First-principles data

crystal, symmetry, system, functional, result, observed
chalcopyrite LiInTe2, I-42d, -, HSE06 with spin-orbit coupling, computed energy band gap 2.0 eV, "band gap = 1.5 eV (tetragonal, direct)"
Ti₃Re₂O₁₀, P4₂/mnm, -, r2SCAN+U, mean atomic volume 11 Å3/atom, -
Tm₃AlO₆, R3̄, -, r²SCAN, ρ 8.41 g/cm^3; ΔE vs. competing phases 38 meV per atom, -
KLiNb2O4, P-3m1, -, r²SCAN, ρ 5.56 g/cm^3; ΔE vs. competing phases 20 meV per atom; cohesion energy 5.79 eV atom⁻¹, -
MgScInS4, P-4m2, -, r2SCAN+rVV10, mean atomic volume 22 Å3/atom, -
HfZr4N6, C2/m, -, r²SCAN, net magnetization 0.0 μ_B/atom, -
AcSn3, R-3m, (10-14) surface, r²SCAN, surface energy 0.5 J m⁻², -
Ho₃Cu₃AlSi₂(131) slab, Amm2, -, r²SCAN, surface energy 1.5 J m⁻², -